Within DFT (r2SCAN), an O atom (bonded to 4 Zn; 3.64 Å from the defect) at an O vacancy (charge 0; the missing O was bonded to 1 In and 2 Ga; nearest metals Ga at 1.5 Å, In at 1.9 Å, Ga at 2.7 Å, Zn at 3.2 Å and Zn at 3.3 Å) in amorphous InGaZnO₄ with a low mass density of 4.75 g cm⁻³ (remark: such values missed their lab check; a learned potential made the glass) is found to have a ¹⁷O quadrupolar coupling constant C_Q of 3.16 MHz and an asymmetry parameter of the nuclear quadrupole interaction of 0.43.